crystal & space group & system & functional & theoretical smallest direct gap [eV] \\
\hline
GaB2N2P & I-4m2, no. 119 & (110) plane strained biaxially by -1.5%, remaining dimensions unchanged & DD-r²SCANH & 1.993 \\
BaSiS3 & C2/m & on the lattice of BaSiSe3 & revM11 & 9.093 \\
alpha-Zn2V2O7 & - & -1.5% strain along [001], no Poisson relaxation & r2SCAN & 2.882 \\
ScTaO4 & Cmc21, no. 36 & - & RS-DDH & 5.786 \\